Computed values

According to HSE06 on r2SCAN geometries, an In atom (bonded to 6 O; 3.67 Å from the defect) at an O vacancy holding one H (charge +1; as H on metal; the missing O was bonded to 2 Ga and 1 Zn; nearest metals Ga at 1.8 Å, Ga at 1.9 Å, Zn at 2.2 Å, Ga at 2.9 Å and Zn at 3.4 Å) in amorphous phase of In-Ga-Zn-O with 1:3:2 cation stoichiometry (remark: such values missed their lab check, which had only other elements; a learned potential made the glass) has an indium-115 quadrupolar coupling C_Q of 134 MHz. According to LAK on r2SCAN geometries, an In atom (with a share of the trapped electrons; neighbours O at 2.17, 2.21, 2.23, 2.34 and 2.37 Å; nearest metal Ga at 3.08 Å; 1.86 Å from the defect) at an O vacancy (charge 0; the missing O was bonded to 2 In and 1 Ga; nearest metals Ga at 1.5 Å, In at 1.9 Å, In at 2.4 Å, In at 3.2 Å and Ga at 3.3 Å) in amorphous InGaO_x (In/Ga = 2/1) (remark: such values missed their lab check, which had only other elements; a learned potential made the glass) has an indium-115 quadrupolar coupling C_Q of 116 MHz and an asymmetry parameter η of the electric field gradient tensor of 0.44. According to LAK on r2SCAN geometries, an In atom (bonded to 5 O; to 6 O without the defect; 2.47 Å from the defect) at interstitial H (charge -1; as a hydroxyl; nearest metals In at 2.4 Å, In at 2.5 Å, In at 2.6 Å, Zn at 2.6 Å and In at 2.9 Å) in amorphous InZnO_x (In/Zn = 2/1) (remark: such values missed their lab check, which had only other elements; a learned potential made the glass; the structure isn't a minimum in HSE06; it may ionize in a larger cell; metals trap two of the electrons, and in HSE06 such forms are almost never as stable as charge +1; includes a lasting rearrangement of the glass) has an indium-115 quadrupolar coupling C_Q of 211 MHz. According to r²SCAN, an In atom (bonded to 6 O; 2.81 Å from the defect) at interstitial H (charge +1; as a hydroxyl; nearest metals In at 2.4 Å, In at 2.6 Å, Zn at 2.8 Å, In at 2.8 Å and In at 2.8 Å) in amorphous InZnO_x (In/Zn = 5/1) (remark: such values missed their lab check, which had only other elements; a learned potential made the glass) has an indium-115 quadrupolar coupling C_Q of 167 MHz and an asymmetry parameter η of the electric field gradient tensor of 0.51. According to r²SCAN, an In atom (bonded to 5 O; 3.77 Å from the defect) at an O vacancy holding one H (charge -1; as H on metal; the missing O was bonded to 3 In; nearest metals In at 1.8 Å, In at 2.2 Å, In at 2.2 Å, In at 2.9 Å and In at 3.6 Å) in amorphous In-Ga-Zn oxide (In:Ga:Zn = 10:1:1) (remark: such values missed their lab check, which had only other elements; a learned potential made the glass; it may ionize in a larger cell; metals trap two of the electrons, and in HSE06 such forms are almost never as stable as charge +1) has an indium-115 quadrupolar coupling C_Q of -136 MHz and an asymmetry parameter η of the electric field gradient tensor of 0.69. According to r2SCAN with semicore states, an In atom (bonded to 6 O at 2.10 to 2.28 Å) in amorphous InZnO_x (In/Zn = 1/2) (defect-free, melt-quenched sample 5) (remark: such values missed their lab check, which had only other elements; a learned potential made the glass; the sign means little, as η is near 1) has an indium-115 quadrupolar coupling C_Q of -127 MHz. According to r²SCAN, an In atom (with a share of the trapped electrons; neighbours O at 2.10, 2.13 and 2.14 Å; nearest metal In at 2.74 Å; 3.69 Å from the defect) at interstitial H (charge -1; as a hydroxyl; nearest metals Zn at 2.5 Å, In at 2.5 Å, In at 2.7 Å, In at 2.8 Å and In at 3.0 Å) in amorphous phase of In-Ga-Zn-O with 4:1:1 cation stoichiometry (remark: such values missed their lab check, which had only other elements; a learned potential made the glass; metals trap two of the electrons, and in HSE06 such forms are almost never as stable as charge +1; includes a lasting rearrangement of the glass) has an indium-115 quadrupolar coupling C_Q of -307 MHz and an asymmetry parameter η of the electric field gradient tensor of 0.74. According to LAK on r2SCAN geometries, an In atom (bonded to 6 O at 2.07 to 2.48 Å) in amorphous InGaO_x (In/Ga = 1/1) (defect-free, melt-quenched sample 5) (remark: such values missed their lab check, which had only other elements; a learned potential made the glass) has an indium-115 quadrupolar coupling C_Q of 160 MHz. At the HSE06 on r2SCAN geometries level, an In atom (neighbours O at 2.10, 2.19, 2.21 and 2.24 Å; H at 1.74 Å; nearest metal In at 3.33 Å; 1.74 Å from the defect) at an O vacancy holding two H (charge 0; as two H on metals; the missing O was bonded to 1 In and 2 Ga; nearest metals Ga at 2.0 Å, Ga at 2.2 Å, In at 2.7 Å, In at 3.4 Å and In at 3.6 Å) in amorphous phase of In-Ga-Zn-O with 3:1:1 cation stoichiometry (remark: such values missed their lab check, which had only other elements; a learned potential made the glass) shows an indium-115 quadrupolar coupling C_Q of -240 MHz and an asymmetry parameter η of the electric field gradient tensor of 0.82. At the HSE06 on r2SCAN geometries level, an In atom (bonded to 6 O; 3.88 Å from the defect) at an O vacancy with one H 3.3 Å away (charge -1; as H on metal; the missing O was bonded to 3 In; the metals nearest to the vacant site are In at 1.4 Å, In at 1.9 Å, In at 2.3 Å, In at 3.1 Å and In at 3.8 Å) in In2O3 in the amorphous phase (remark: such values missed their lab check, which had only other elements; a learned potential made the glass; metals trap two of the electrons, and in HSE06 such forms are almost never as stable as charge +1; the sign means little, as η is near 1) shows an indium-115 quadrupolar coupling C_Q of -160 MHz. At the r²SCAN level, an In atom (neighbours O at 2.05, 2.07, 2.14, 2.16 and 2.28 Å; nearest metal Ga at 2.85 Å; 2.43 Å from the defect) at an O vacancy (charge +2; the missing O was bonded to 4 In; nearest metals In at 2.4 Å, In at 2.4 Å, In at 2.6 Å, In at 2.7 Å and Ga at 3.3 Å) in amorphous phase of In-Ga-Zn-O with 3:2:1 cation stoichiometry (remark: such values missed their lab check, which had only other elements; a learned potential made the glass; includes a lasting rearrangement of the glass) shows an indium-115 quadrupolar coupling C_Q of 262 MHz and an asymmetry parameter η of the electric field gradient tensor of 0.74. According to r²SCAN, an In atom (bonded to 6 O; 3.35 Å from the defect) at an O vacancy (charge 0; the missing O was bonded to 1 In and 2 Ga; nearest metals Ga at 1.5 Å, In at 1.5 Å, Ga at 2.5 Å, Ga at 3.3 Å and In at 3.4 Å) in amorphous InGaO_x (In/Ga = 1/2) (remark: such values missed their lab check, which had only other elements; a learned potential made the glass) has an indium-115 quadrupolar coupling C_Q of 221 MHz and an asymmetry parameter η of the electric field gradient tensor of 0.46.